Computed values

formula; symmetry; functional; ΔE_f with SOC [eV/atom]; N(E_F) with SOC [per eV per atom]
Rh2Cm5O12; C2/m; r2SCAN; -2.678; 0.41
Ba₂ScCmO₆; Fm3̄m; r2SCAN; -3.137; 0.27
Na5CmO5; C2/m; r2SCAN; -1.957; 0.22
Cm₃P₂S; Immm; r2SCAN; -1.873; 0.27